Calculated properties

Task: estimate the ωB97M-V/SMD//B3LYP-D4 result for nucleophilic cleavage of the Si–O bond in Si(OH)$_{3}$-OH by aqueous F⁻ (1 M etchant, 2 more waters treated explicitly, associative channel) (remark: this method missed its lab check).
Answer: Gibbs free energy of activation ΔG‡ at 25 °C for the greatest climb from the reactants or any previously reached minimum 64.7 kJ/mol, common logarithm of the transition-state theory (TST) rate per bond per second in 1 molar etchant at 25 °C 1.5 and decimal logarithm of the second-order Eyring rate coefficient per bond in dm³ mol⁻¹ s⁻¹ at 25 °C and infinite dilution 1.9

Task: estimate the LAK on r2SCAN geometries result for an O atom (bonded to 1 In, 1 Ga and 2 Zn; 2.82 Å from the defect) at an O vacancy holding one H (charge -1; as H on metal; the missing O was bonded to 1 Ga and 2 Zn; nearest metals Ga at 1.6 Å, Zn at 1.7 Å, Zn at 2.3 Å, Zn at 3.1 Å and Zn at 3.2 Å) in amorphous In-Ga-Zn oxide (In:Ga:Zn = 1:1:4) (remark: such values missed their lab check; a learned potential made the glass; metals trap two of the electrons, and in HSE06 such forms are almost never as stable as charge +1; the sign means little, as η is near 1).
Answer: C_Q(¹⁷O) 2.48 MHz